Calculated properties

We ran DFT (PBEsol) on IrCoCu4Al6 (space group P2/m) and found that its average of the 12 shortest interatomic distances from the Ir site is 2.640 Å. When IrCu3 (space group C2/m) is calculated with DFT (PBEsol), the average of the 12 shortest interatomic distances from the Ir site is 2.590 Å.